With r2SCAN+U, we obtain for Na2Mn2Si2O7 in #14 an electron effective mass along the b axis of 0.46 mₑ, a me* at 20° from the ab-plane normal of 0.47 mₑ and an effective electron mass at 17° to the [10−1] direction of 0.48 mₑ.
Calculations on HfCr6Ge6 in #38 with r²SCAN yield a g(EF) of 0.49 per eV per atom.
With r2SCAN+rVV10 shifted to the HSE06 gap, we obtain for C12H22N4O2 in Fdd2 a n (E ∥ a, λ = 589 nm) of 1.83, a n (E ∥ b, λ = 589 nm) of 1.55 and a RI at 589 nm (along c) of 1.82.
Calculations on Ba4YSn3O12 in Im-3m with r²SCAN yield a Sn 5p PDOS per atom integrated over occupied states of 0.9, an occupied Sn 5p band centre relative to EF of -3.41 eV, an O 2p PDOS per atom integrated over occupied states of 5.1 and an occupied O 2p band centre relative to EF of -1.49 eV.